r2SCAN+rVV10 predicts that an O atom (bonded to H and P; donating an H bond to F) of intact adsorbed BuPO3H2 on amorphous SiO$_2$ bearing 4.1 fluorine atoms per square nanometer (coverage = 0.69/nm2) (remark: one small patch, and a learned potential made the glass; the surface is metastable, as it has a lower form) has a length of the O–H bond of 0.97 angstrom, a length of the O–P bond of 1.56 angstrom, a hydrogen-bond distance from the donated H to the F acceptor of 1.72 angstrom and a Δz above the uppermost heavy atom of the adsorbate-free surface of -1.3 angstrom.

r2SCAN+rVV10 gives a surface O atom (bonded to H and Hf, and to Si of the adsorbate; accepting an H bond from O; level with the adsorbate-free surface's top heavy atom) beside intact adsorbed SiH3(NEt2) on hydroxylated monoclinic HfO2(-111), with 2.3 terminal OH and 2.3 bridging OH per nm² (coverage 0.76 per nm²) a length of the O–H bond of 0.96 angstrom, a length of the O–Hf bond of 2.25 angstrom, an O(surface)-Si(adsorbate) bond distance of 1.82 angstrom and a H-bond distance as acceptor, measured to the H on the donor O of 1.76 angstrom.